First-principles data

Ca3LaAlAs4 (P21/c) by DFT (r2SCAN) → volume 26.2 Å³ per atom
HgNi3O4 (P63/mmc) by r²SCAN+U → compression modulus 171 GPa
Co4CuC4 (P-3m1) by DFT (r2SCAN) → ρ_calc 6.80 g/cc, E_compound − E_competing phases 199 meV per atom, cohesive energy per atom 5.72 eV/atom, DOS at the Fermi level 0.40 per eV per atom
Ni3GaSi2(20-21) surface (P6/mmm), NSP calculation by DFT (r2SCAN) → surface formation energy 1.78 J m-2
Fe6TeO12 (R-3) by DFT (r2SCAN) → volume 11.7 Å³ per atom
SnNbF6 (Immm) by r²SCAN+rVV10 → ρ_calc 4.71 g/cc, E_compound − E_competing phases 12 meV per atom, cohesive energy per atom 4.93 eV/atom
Tb6CrSbTe (P-6), j: 0.8, double counting: fixed, bands: r2scan, kelvin: 600 by r²SCAN+DMFT at 600 K with J = 0.8 eV and a fixed double counting (remark: 4f levels left out) → DMFT magnetic-ion character of the band-edge states (lesser of the two edge values, 0 if there is no gap or a broad band defines it) 0.00 %
WRe2C2(20-21) surface (P63/mmc) by DFT (r2SCAN) → surface formation energy 3.76 J m-2
LiScP8 (P-1) by DFT (r2SCAN) → net magnetization 0.00 Bohr magnetons per atom
anti-Ruddlesden–Popper Ba4As2O by derived from diffusion Monte Carlo on cohesion (with LDA's fixed nodes) and from the RPA on formation and cohesion (on r²SCAN's orbitals) → RPA underbinding in the cohesive energy 0.16 eV/atom
SrMgH4 (Cmc21) by hybrid DFT (HSE06) → computed Eg 3.70 eV
Sn2VO4F (P21/c) by r²SCAN+rVV10 → volume 15.8 Å³ per atom
InHfSbS5 (P21/m) by r²SCAN+rVV10 → ρ_calc 4.95 g/cc, E_compound − E_competing phases 28 meV per atom, cohesive energy per atom 4.44 eV/atom
Cu2BeO3 (I-4m2) by r²SCAN+U → ρ_calc 5.43 g/cc, E_compound − E_competing phases 27 meV per atom
BaCoTe3 (P21/c) by DFT (r2SCAN) (remark: the magnetic order is undecided) → net magnetization 0.20 Bohr magnetons per atom
CaAl2HfO6 (Pmc21) by DFT (r2SCAN) → net magnetization 0.00 Bohr magnetons per atom
CuPd2F6 (Pbca) by r²SCAN+rVV10 → formation enthalpy -1.56 eV/atom
Ca38Mn7Bi15N15(001) surface (P4/mmm) by r²SCAN+rVV10 → VBM depth below vacuum 2.33 eV
Ag2ZrGa (I4/mmm) by DFT (r2SCAN) → volume 18.1 Å³ per atom
Be2SiON2 (I-4m2) by AFQMC on cohesion (against r²SCAN) → cohesive energy correction ΔE_coh from AFQMC -0.06 eV/atom
Sm2MnCo3Si4 (P-4m2), j: 0.68, double counting: fixed, bands: r2scan, kelvin: 600 by r²SCAN+DMFT at 600 K with J = 0.68 eV and a fixed double counting (remark: 4f levels left out) → DMFT magnetic-ion character of the band-edge states (lesser of the two edge values, 0 if there is no gap or a broad band defines it) 0.00 %
ZnTi2GeS6 (Imma) by DFT (r2SCAN) → ρ_calc 3.61 g/cc, E_compound − E_competing phases 43 meV per atom, cohesive energy per atom 4.36 eV/atom
RhOSe (P-3) by r²SCAN+rVV10 (remark: the magnetic order is undecided) → net magnetization 0.07 Bohr magnetons per atom
ScMo2(BO3)3 (P-3c1) by r²SCAN+U → largest atomic magnetic moment 1.82 μB, saturation magnetic polarisation Js 0.00 T, lowest energy among non-FM spin configurations, referenced to FM -6 meV per magnetic atom